Computed values

Calculations on gaseous GeMe3(StBu) (name: (tert-butanethiolato)trimethylgermane) with ωB97M-V//ωB97X-D3(BJ) (remark: the ion is at best metastable) yield a Ge 4p share of the extra electron's orbital in the relaxed anion of 30 %, a S 3p share of the extra electron's orbital in the relaxed anion of 26 %, a Ge 4s share of the extra electron's orbital in the relaxed anion of 17 %, a C 2p share of the extra electron's orbital in the relaxed anion of 12 %, a H 1s share of the extra electron's orbital in the relaxed anion of 5 % and a C 2s share of the extra electron's orbital in the relaxed anion of 4 %.
Calculations on gaseous GeF2 (name: difluorogermylene) with ωB97M-V//ωB97X-D3(BJ) yield a Ge 4p share of the extra electron's orbital in the relaxed anion of 88 %, a F 2p share of the extra electron's orbital in the relaxed anion of 8 % and a root-mean-square radius of the extra electron's orbital in the relaxed anion of 2.1 Å.
With ωB97M-V//ωB97X-D3(BJ), we obtain for gaseous GeH2(OMe) (name: dihydrido(methoxo)germanium) a Ge 4p share of the extra electron's orbital in the relaxed anion of 62 %, a Ge 4s share of the extra electron's orbital in the relaxed anion of 20 %, a H 1s share of the extra electron's orbital in the relaxed anion of 14 % and a root-mean-square radius of the extra electron's orbital in the relaxed anion of 1.8 Å.
Calculations on gaseous GeHEt2 (name: diethylhydridogermanium) with ωB97M-V//ωB97X-D3(BJ) yield a Ge 4p share of the extra electron's orbital in the relaxed anion of 63 %, a Ge 4s share of the extra electron's orbital in the relaxed anion of 17 %, a C 2p share of the extra electron's orbital in the relaxed anion of 10 %, a H 1s share of the extra electron's orbital in the relaxed anion of 7 % and a root-mean-square radius of the extra electron's orbital in the relaxed anion of 1.9 Å.